DFT results

Crystal, Symmetry, System, Theory, Remark, Result
TiTaGe2Si2, C2, "(100) surface, 4.2 Å film", DFT-PBEsol, -, average DOS within approximately ±0.2 eV of the Fermi level 0.484 states/eV per atom
Pd3Fe, Pmmn, "(100) slab, 4.4 Å slab", DFT-PBE, -, average DOS within approximately ±0.2 eV of the Fermi level 0.970 states/eV per atom; spin polarization P close to the Fermi level -57.36 %; highest spin moment of any atom 3.385 Bohr magnetons
NbRu2Al, Fm-3m, "(110) surface, 6.6 Å film", DFT-PBEsol, -, average DOS within approximately ±0.2 eV of the Fermi level 0.811 states/eV per atom
PdTiMoS6, Cm, -, DFT (LDA), -, average DOS within approximately ±0.2 eV of the Fermi level 0.214 states/eV per atom
PtNiGe2, P21/m, "(010) slab, 5.4 Å slab", DFT-PBE, -, average DOS within approximately ±0.2 eV of the Fermi level 0.526 states/eV per atom
VMoH, Cm, -, DFT-r2SCAN, -, average DOS within approximately ±0.2 eV of the Fermi level 0.365 states/eV per atom; ⟨v_F⟩ 5.639 10⁵ m/s
TiNiSi2, Pmn21, -, DFT-r2SCAN, -, average DOS within approximately ±0.2 eV of the Fermi level 0.327 states/eV per atom
WPtNi, Imm2, "(100) slab, 4.1 Å slab", DFT (LDA), -, average DOS within approximately ±0.2 eV of the Fermi level 1.087 states/eV per atom
WC-type NbN, -, "(11-20) slab, 10.3 Å slab", PW91, -, average DOS within approximately ±0.2 eV of the Fermi level 0.456 states/eV per atom
NiCuSe2S2, P2/m, "(110) slab, 5.8 Å slab", DFT-PBE, -, average DOS within approximately ±0.2 eV of the Fermi level 0.599 states/eV per atom
ordered Sn0.25Si0.25Ge0.5, P3m1, -, DFT-PBEsol, -, average DOS within approximately ±0.2 eV of the Fermi level 0.061 states/eV per atom
RuCuAl2, Cmme, "(110) surface, 6.4 Å film", DFT-r2SCAN, -, average DOS within approximately ±0.2 eV of the Fermi level 0.462 states/eV per atom
Ag, R-3m, "(0001) slab, 21.8 Å slab", SCC-DFTB (tight binding), -, average DOS within approximately ±0.2 eV of the Fermi level 0.346 states/eV per atom
Al, Fm-3m, "(110) surface, 4.3 Å film", PBEsol+D3(BJ), doubtful, average DOS within approximately ±0.2 eV of the Fermi level 0.470 states/eV per atom
ordered W0.5Mo0.5, Cmme, -, DFT-PBEsol, -, average DOS within approximately ±0.2 eV of the Fermi level 0.550 states/eV per atom; ⟨v_F⟩ 7.364 10⁵ m/s
VCoSi, Pnma, "(100) surface, 5.9 Å film", DFT-PBEsol, doubtful, average DOS within approximately ±0.2 eV of the Fermi level 0.772 states/eV per atom
ordered Ga0.25Al0.75, C2/m, "(010) slab, 14.6 Å slab", rev-vdW-DF2, -, average DOS within approximately ±0.2 eV of the Fermi level 0.403 states/eV per atom
TiNbB2, Amm2, "(010) surface, 6.6 Å film", DFT-PBE, -, average DOS within approximately ±0.2 eV of the Fermi level 0.778 states/eV per atom
ReSTe, R3m, "2D sheet, N = 2 layers", PBE+D3(BJ), -, average DOS within approximately ±0.2 eV of the Fermi level 0.801 states/eV per atom
B2 RuAl, Pm-3m, "(110) slab, 16.8 Å slab", r2SCAN+rVV10, -, average DOS within approximately ±0.2 eV of the Fermi level 0.828 states/eV per atom
Ti, Fm-3m, "(001) slab, 10.3 Å slab", PW91, -, average DOS within approximately ±0.2 eV of the Fermi level 1.991 states/eV per atom
NiAs-type NiTe, P63/mmc, -, DFT-PBEsol, -, average DOS within approximately ±0.2 eV of the Fermi level 0.580 states/eV per atom
B2 ScAl, Pm-3m, "(110) surface, 21.3 Å film", RPBE, -, average DOS within approximately ±0.2 eV of the Fermi level 0.505 states/eV per atom
HfNi2Si2, I4/mmm, "(100) slab, 7.4 Å slab", DFT-PBE, -, average DOS within approximately ±0.2 eV of the Fermi level 0.819 states/eV per atom
C49 HfGe2, -, "(001) slab, 3.8 Å slab", DFT-PBE, -, average DOS within approximately ±0.2 eV of the Fermi level 0.646 states/eV per atom
Ti2PdZn, P4mm, -, DFT-PBE, -, average DOS within approximately ±0.2 eV of the Fermi level 0.678 states/eV per atom; ⟨v_F⟩ 3.050 10⁵ m/s; G_VRH 53.60 GPa; Hill Young's modulus E_H 141.6 GPa; second-order elastic constant C11 170.8 GPa; second-order elastic constant C12 110.9 GPa
B1 HfN, -, -, DFT-r2SCAN, -, average DOS within approximately ±0.2 eV of the Fermi level 0.290 states/eV per atom; ⟨v_F⟩ 11.35 10⁵ m/s
SrPd2Ge2, I4/mmm, "(100) surface, 4.4 Å film", DFT-r2SCAN, -, average DOS within approximately ±0.2 eV of the Fermi level 0.705 states/eV per atom
ordered TiSi0.5Ge0.5, Pmn21, -, rSCAN, -, average DOS within approximately ±0.2 eV of the Fermi level 0.286 states/eV per atom
ordered PtGe0.5Si0.5, -, "slab model of the (001) surface, film thickness ~7 Å, plane indexed on the ordered lattice, Pb replacing the outermost Ge atoms", DFT-PBEsol, -, average DOS within approximately ±0.2 eV of the Fermi level 0.386 states/eV per atom
AuCu, P-6m2, "(11-20) slab, 5.7 Å slab", DFT-PBE, -, average DOS within approximately ±0.2 eV of the Fermi level 0.374 states/eV per atom
Tl2PbSnTe4, C2/m, -, DFT-PBEsol, -, average DOS within approximately ±0.2 eV of the Fermi level 0.599 states/eV per atom